DFT results

HSE06 run on defect complex of N_O and H near the interface of amorphous SiO2 on amorphous InGaZnO4, at a depth of 6.5 Å in amorphous InGaZnO4 from interface 1 (remark: one site in one model; this method missed its lab check) finished: isotropic N-14 hyperfine coupling of the atom with the most spin (charge state +1) = 33.8 MHz
HSE06 run on N on O's site with added H near the interface of amorphous Al2O3 on β-Ga2O3(-201), site 3.3 Å deep in the β-Ga2O3 layer from interface 1 (remark: one site in one model; the passivant doesn't stay bonded at the defect; this method missed its lab check) finished: isotropic N-14 hyperfine coupling of the atom with the most spin (charge state +3) = 34.7 MHz